DFT results

formula & space group & method & remark & enthalpy of mixing ΔH_mix from the R3m end members KTlI2 and KInI2 [meV per atom] \\
\hline
potassium thallium indium iodide (K3Tl2InI6) & No. 8 & LDA & doubtful: it includes the strain energy of another functional's geometry & -0.012 \\